{"formula": "Fe5CoNi2", "sg": "Cmm2, No. 35", "xc": "PBEsol", "formation energy from the elements [eV/atom]": 0.03}
{"formula": "Si4GeC3", "sg": "P3m1, No. 156", "xc": "rSCAN", "remark": "doubtful: it includes the strain energy of another functional's geometry", "formation energy from the elements [eV/atom]": 0.04}
{"formula": "TiNbSiGe", "sg": "Pmmn", "xc": "PW91", "remark": "doubtful: it includes the strain energy of another functional's geometry", "formation energy from the elements [eV/atom]": -0.40}
{"formula": "Sn2Pb5GeTe2Se6", "sg": "Cm, No. 8", "xc": "PET-MAD-S 1.6 (machine-learned potential)", "remark": "doubtful: it includes the strain energy of another functional's geometry", "formation energy from the elements [eV/atom]": -0.48}